Simulation summary

compound	theory	first-neighbor distance r(Mn–As) [Å]	first-neighbor distance r(Fe–As) [Å]
Cu2Sb-type FeMnAs	DFT-r2SCAN	2.50	2.52